1. SrCaZn₂Te₂O₁₀ (C2, #5): HSE (remark: doubtful: the cell and its end members may not have kept one structure) energy of mixing ΔE_mix (reference states: CaZnTeO₅ and SrZnTeO₅, both in space group C2/c) -0.196 meV per atom